First-principles data

Compound & Symmetry & expt. & Functional & Aggregate shear modulus [GPa] & Polycrystalline elastic modulus E [GPa] & Isotropic Poisson's ratio & Elastic tensor component C$_{11}$ [GPa] & Elastic tensor component C$_{12}$ [GPa] & Elastic tensor component C$_{13}$ [GPa] \\
\hline
Be3Al2Si6O18 & P6/mcc & shear modulus = 79.2 GPa (beryl, single crystal, 298 K), Poisson's ratio = 0.309 (beryl, single crystal, 298 K, sample of density 2.698 g/cm3, Hill average from single-crystal elastic constants, ultrasonic pulse), C11 = 280 GPa (beryl, single crystal, 298 K), C12 = 128.9 GPa (hexagonal, single crystal, 298 K), C13 = 114.5 GPa (beryl, single crystal, 298 K) & B3LYP & 79.0 & 207 & 0.309 & 308 & 128 & 118 \\